(11-20)-oriented trigonal Au1 Bi1 Sn1 surface (#156), 6.3 Å thick film / HSE / electronic density of states near the Fermi level (within about 0.2 eV) 0.352 states/eV per atom